At the HSE06 level, La3Ta2N5Se2 (101) (space group #139) (half a layer of La termination above N, from the bulk band edges) shows a conduction band minimum below the vacuum level of 3.01 eV.
At the HSE06 level, Ca2SnSe3 (0001) (space group #164) (half a layer of Sn termination above Se, from the bulk band edges) shows a conduction band minimum below the vacuum level of 2.64 eV.
At the r²SCAN+rVV10 level, InTeI (100) (space group #14) (I termination above Te, from the bulk band edges) shows a conduction band minimum below the vacuum level of 4.26 eV.
At the r²SCAN+rVV10 level, Pd(AsF6)2 (01-2) (space group #2) (half a layer of F termination above half a layer of F, half a layer of PdAs2, half a layer of F, half a layer of F and 2 F, from the bulk band edges) shows a conduction band minimum below the vacuum level of 7.38 eV.
At the r²SCAN+U level, the (11-20) face of BaNiF6 (barium hexafluoronickelate(IV)) (space group #166) (2 F termination above BaNiF2, from the bulk band edges) shows a conduction band minimum below the vacuum level of 7.02 eV.
According to HSE06, C16H14CaN2O4 (010) (space group #15) (2 H termination above 2 H and C2N2, from the bulk band edges) has a conduction band minimum below the vacuum level of 2.59 eV.
According to r2SCAN, the (110) surface of CdZnO2 (space group Pna21) (ending in Cd over O, from the bulk band edges) has a conduction band minimum below the vacuum level of 5.34 eV.
At the r²SCAN+rVV10 level, Ba2BiInSe5 (100) (space group #36) (Ba2BiInSe5 termination above Ba2BiInSe5, from the bulk band edges) shows a conduction band minimum below the vacuum level of 3.54 eV.